{"compound": "Mn2FeCo3Si6", "space_group": "C2/m", "method": "DFT-LDA", "remark": "doubtful: it includes the strain energy of another functional's geometry", "formation energy referenced to the P4/mmm phases of MnCoSi2 and FeCoSi2 [meV atom⁻¹]": -6.135}